| Crystal | Space group | Theory | Calculated minimum vertical band gap [eV] |
|---|---|---|---|
| WMoO6 | P4mm, No. 99 | DFT-PBE | 0.195 |